Sb2SeTe2, neutral Te_Se in a sheet, 20-atom cell, from the pure elements / LDA (remark: doubtful: it includes the strain energy of another functional's geometry) / formation energy 0.09 eV
C15 Laves phase TaV2, Li_V, 1 in 16 / r2SCAN / substitution energy 1.91 eV
Ta3NbRu12 in Im-3m / optB88-vdW / calculated band gap 0.00 eV
orthorhombic SrPd2Sb in Pnma, (100) face, 11.6 Å film / HSE06 / work function 4.14 eV
MnFe7 in Cmmm, (100) surface, 5.6 Å film / PBEsol / magnetic moment 2.51 μB per atom
orthorhombic RbKC2 in Pnma, (010) face, 8.6 Å film / LDA (remark: doubtful: it includes the strain energy of another functional's geometry) / surface energy 0.33 J/m²
tetragonal Cd3SnS4 in P4/mmm, neutral Sn_Cd (site 2 of 2), 32-atom cell, from the pure elements / HSE06 (remark: doubtful: it includes the strain energy of another functional's geometry) / formation energy 0.79 eV
rhombohedral Ta5Nb2C7 in R-3m, vanadium on the Ta site (site 2 of 3), 20% V / WC / density of states within about 0.4 eV of the Fermi level 0.368 states/eV per atom
orthorhombic Ti3MoIr in Cmcm, (001) face, 4.4 Å film / MS0 / density of states within about 0.2 eV of the Fermi level 0.827 states/eV per atom
AuAg2Sn in I-4m2, In substituting for Ag (site 1 of 2), 1 in 16 / SG4 / density of states within about 0.4 eV of the Fermi level 0.345 states/eV per atom
NiAu2 in C2/m / MACE-MPA-0 (machine-learned potential) / bulk modulus 144 GPa
Ba2TlNbO6 in I4/m, Hg substituting for Tl, 1 in 4 / optB88-vdW / calculated gap between filled and empty levels 0.000 eV
CaSc4Zn5 in P4/mmm, (101) surface, 13.2 Å film / LDA (remark: doubtful: it includes the strain energy of another functional's geometry) / surface energy 1.57 J/m²
orthorhombic PtSbSe in Pmn21 / r2SCAN+D3(BJ) / calculated band gap 0.00 eV
monoclinic MgAg8Sn2 in C2/m / MS-B86bl / density of states within about 0.4 eV of the Fermi level 0.269 states/eV per atom
monoclinic Rb2FeI4 in P21, Te_I (site 1 of 4), 1 in 16 / HSE06 / calculated widest gap near the Fermi level 2.345 eV / calculated gap between filled and empty levels 2.345 eV / net spin moment of the cell 17 μB / largest spin moment on one atom 3.822 μB
orthorhombic Sr2CdPAs in Cmc21 / HSE06 / lattice constant a 4.388 Å / lattice constant b 16.63 Å / lattice constant c 7.693 Å / density 4.655 g/cm³ / mean distance to the nearest neighbour 2.825 Å / shortest distance between two atoms 2.628 Å
orthorhombic Cu2HgSiTe2S2 in Fmm2 / AM05 / calculated band gap 0.00 eV
La4Sn2O in I4/mmm / PBEsol / lowest optical phonon at the zone centre (negative if imaginary) 54.58 cm⁻¹
MgZr2Mo in P4/mmm / PET-MAD-S 1.6 (machine-learned potential) / volume 21.1 Å³ per atom
orthorhombic RuB in Immm, (010) face, 7.4 Å film / PET-OMAD-S (machine-learned potential) / surface energy 3.40 J/m²
rocksaline MgMoN2, Zn_Mo, 1 in 8 / HSE06 (remark: doubtful: the moment doesn't fit the electron count, so bands are partly filled on this k-mesh) / calculated gap between filled and empty levels 0.000 eV / net spin moment of the cell 1.784 μB / largest spin moment on one atom 0.474 μB
tetragonal GdPt2Ge2 in P4/nmm, (100) face, 4.3 Å film / r2SCAN / surface energy 1.10 J/m²
trigonal CsNaHgF6 in P312, neutral O_i, 27-atom cell / HSE06 (remark: doubtful: the run may have ended in a false, metastable or unconverged electronic or spin state) / density of states within about 0.4 eV of the Fermi level 0.301 states/eV per atom
vesignieite (BaH2Cu3V2O10) in C2/m, neutral vanadium antisite on the Cu site (2-fold site), 36-atom cell / PBEsol (remark: not the ground state; doubtful: the moment doesn't fit the electron count, so bands are partly filled on this k-mesh) / density of states within about 0.4 eV of the Fermi level 0.304 states/eV per atom / spin polarisation near the Fermi level -10.88 % / net spin moment of the cell 4.527 μB / largest spin moment on one atom 0.997 μB
monoclinic RuPd3Si2Ge2 in Pm / optPBE-vdW / formation energy -0.39 eV per atom
tetragonal Sc4ZrCu in P4/mmm, Ni_Cu, 1 in 4 / LDA / density of states within about 0.4 eV of the Fermi level 1.381 states/eV per atom
trigonal In2Au2Sn in P-3m1, (0001) face, 12.8 Å film / vdW-DF3-opt2 (remark: doubtful: it includes the strain energy of another functional's geometry) / surface energy 0.43 J/m²
triclinic CaHf5Al2N2 in P1, close pair / HSE06 / density of states within about 0.4 eV of the Fermi level 0.398 states/eV per atom
tetragonal YRuSi in P4/nmm, (100) face, 14.6 Å film / PBEsol / work function 3.83 eV
hexagonal Ti5In3 in P63/mcm, Al_In, 1 in 12 / HSE06 (remark: doubtful: it includes the strain energy of another functional's geometry) / substitution energy -0.56 eV
rhombohedral MgSnF6 in R-3, (11-20) face, 5.3 Å film / r2SCAN+SOC (remark: doubtful: it includes the strain energy of another functional's geometry) / surface energy 0.60 J/m²